DFT results

HSE06 run on HfTaMo2 (P4/mmm, #123) finished: theoretical electronic band gap = 0.00 eV
HSE06 run on Sc2CoGa (P4/mmm, #123) finished: density of states N(E) averaged over approximately E_F ± 0.4 eV = 0.346 states/eV per atom, spin polarization P close to the Fermi level = 16.49 %, maximum site-projected spin moment = 1.777 μ_B
LDA run on Hf2ZrN4 (C2/m, #12) finished: theoretical electronic band gap = 0.92 eV
rev-vdW-DF2 run on TaZnSi2 (P4/mmm, #123) finished: E_form = 0.11 eV atom⁻¹